Simulation summary

We ran r²SCAN on K2CsOI in P4/mmm and found that its volume is 34.0 Å^3/atom. When orthorhombic lanthanum indium oxide (uniaxial strain ε = -2.25% along [100]) is calculated with r²SCAN, the longest O–X distance (X = first-shell neighbor) is 2.494 Å and the mean ε$_{trans}$ is 0.812 %. When Ba$_2$Zn$_2$AsSbF$_2$ in P4mm is calculated with r2SCAN+rVV10 (remark: doubtful: it includes the strain energy of another functional's geometry), the ΔH$_f$ is -2.08 eV per atom. We ran LAK on RbLiSeO$_4$ in F$\bar{4}$3m and found that its ΔH$_f$ is -1.59 eV per atom. When Sc$_2$RuCo$_3$ in R$\bar{3}$m is calculated with HSE06, the calculated energy band gap is 0.00 eV. We ran HSE06 on Hf$_2$Sn in I4/mmm (constrained to the Ti$_2$Sn lattice) and found that its frequency of the lowest Γ-point optical mode (negative values denote imaginary frequencies) is 186.5 cm^-1. We ran PBEsol on cadmium carbodiimide in R$\bar{3}$m and found that its Voigt–Reuss–Hill shear modulus is 24.29 GPa, its E$_{Hill}$ is 67.32 GPa, its ω$_{max}$(Γ) of the simulation cell is 2042 cm^-1, its Poisson's ratio (Voigt–Reuss–Hill average) is 0.386, its v$_L$ (polycrystal) is 5.202 km/s and its v$_t$ (polycrystal) is 2.243 km/s. We ran PBEsol on MgYIr$_2$Ga$_2$ in P$\bar{3}$m1 and found that its basal-plane ρλ is 16.78 10⁻¹⁶ Ω m², its c-axis resistivity–mean free path product is 36.72 10⁻¹⁶ Ω m², its Poisson's ratio (Voigt–Reuss–Hill average) is 0.288, its v$_L$ (polycrystal) is 4.379 km/s, its v$_t$ (polycrystal) is 2.388 km/s and its Θ$_D$ (elastic) is 307.1 K. We ran r²SCAN on Ru$_2$Ir$_3$Ag in P4/mmm and found that its mass density is 16.96 g/cc, its average nearest-neighbor distance is 2.650 Å, its lattice constant a is 2.714 Å, its lattice parameter c is 11.79 Å and its mean bond length between the Ir site and its 12 nearest neighbours is 2.737 Å. When K2PbBi2 in Ibam is calculated with HSE06, the volume is 44.5 Å^3/atom. We ran HSE06 on Au$_2$Ge$_2$BiSb in Pm (uniaxial strain ε = -0.5% along [001]) (remark: doubtful: it relaxed to a cell whose proportions differ from the given one's by over 8%) and found that its volume is 22.6 Å^3/atom. We ran SCAN+rVV10 on Al2BAs3 in I-4m2 (+1.5% biaxial strain in the (001) plane) and found that its strain energy is 4.115 meV atom⁻¹ and its avg. in-plane stress (+ = tension) is 2.224 GPa.